Simulation summary

Compound, Symmetry, Method, Remark, Result
barium manganese sulfide (Ba2MnS3), Pnma, r²SCAN+rVV10, -, incompressibility 48 GPa
MoMnCo2, P4/mmm, r²SCAN, -, μ_Mo 0.25 μB; μ_Mn 3.52 μB; μ_Co 1.60 μB
cesium tin oxide (CsSn4O8), I4/m, r²SCAN, -, formation energy -1.8 eV atom⁻¹
ErPSe4, P-1, r²SCAN+rVV10, 4f levels left out, energy above the convex hull 0.0 meV/atom; theoretical density 5.36 g/cm3